First-principles data

At the HSE06 (partly with r2SCAN force constants) + T-matrix level, Y_{Si} in 4H-SiC in P6₃mc (4H, site Si_k, charge 0, 2S = 1) (remark: not checked against measurements; leaves out scattering by the defect's spin or reorientation; rough, as its electronic state depends on the k-points) shows a lowest phonon resonance frequency (sharp or broad resonance) in the scattering phase shifts of 3.1 THz.
At the HSE06 (partly with r2SCAN force constants) + T-matrix level, Gd on Al's site in wurtzite AlN in P63mc (neutral) (remark: not checked against measurements) shows a lowest phonon resonance frequency (sharp or broad resonance) in the scattering phase shifts of 2.9 THz.
At the PBEsol (partly with r2SCAN force constants) + T-matrix level, C_{P} in InP (in the q = -1 charge state) (remark: not checked against measurements; the defect's scattering is probably a little low; a charged defect's resonance can depend on the cell's size) shows a lowest phonon resonance frequency (sharp or broad resonance) in the scattering phase shifts of 2.8 THz.
According to r2SCAN + T-matrix, Sn on In's site in ZnInGaO4 in R3m (ordered model, charge +1) (remark: not checked against measurements; the defect's scattering is probably a little low; a charged defect's resonance can depend on the cell's size; the real, disordered material conducts heat much less well) has a lowest phonon resonance frequency (sharp or broad resonance) in the scattering phase shifts of 3.1 THz.
According to PBEsol (partly with r2SCAN force constants) + T-matrix, interstitial Zn in wurtzite GaN in P63mc (neutral) (remark: not checked against measurements) has a lowest phonon resonance frequency (sharp or broad resonance) in the scattering phase shifts of 2.8 THz.
At the r2SCAN + T-matrix level, Ru_{Zn} in ZnO (in the q = +2 charge state) (remark: not checked against measurements; the defect's scattering is probably a little low; a charged defect's resonance can depend on the cell's size) shows a lowest phonon resonance frequency (sharp or broad resonance) in the scattering phase shifts of 1.7 THz.
According to r2SCAN + T-matrix, Cl_{As} in GaAs (in the q = +2 charge state) (remark: not checked against measurements; the defect's scattering is probably a little low; a charged defect's resonance can depend on the cell's size; rough, as a distortion around the defect is nearly unstable) has a lowest phonon resonance frequency (sharp or broad resonance) in the scattering phase shifts of 1.6 THz.
At the r2SCAN + T-matrix level, Si_{Ge} in rutile GeO₂ (neutral charge state) (remark: not checked against measurements) shows a lowest phonon resonance frequency (sharp or broad resonance) in the scattering phase shifts of 6.3 THz.
According to HSE06 (partly with r2SCAN force constants) + T-matrix, Co on In's site in zinc-blende InAs in F-43m (charge -1, 3 unpaired electrons) (remark: not checked against measurements; the defect's scattering is probably a little low; a charged defect's resonance can depend on the cell's size; leaves out scattering by the defect's spin or reorientation) has a lowest phonon resonance frequency (sharp or broad resonance) in the scattering phase shifts of 2.5 THz.
According to HSE06 (partly with r2SCAN force constants) + T-matrix, Asᵢ in cubic BN (in the q = -1 charge state) (remark: not checked against measurements; the defect's scattering is probably a little low; a charged defect's resonance can depend on the cell's size; from a small supercell, whose images affect the defect strongly) has a lowest phonon resonance frequency (sharp or broad resonance) in the scattering phase shifts of 7.9 THz.